First-principles data

crystal & symmetry & method & refractive index extrapolated to infinite wavelength & electronic part of the relative permittivity (ε$_{el}$) & optical constant n at 589 nm & long-wavelength birefringence & birefringence (λ = 589 nm) & V-number \\
\hline
KCu$_2$H$_3$S$_2$O$_{10}$ & #12 & r²SCAN shifted to the HSE06 gap & 1.66 & 2.77 & 1.69 & 0.115 & 0.131 & 41 \\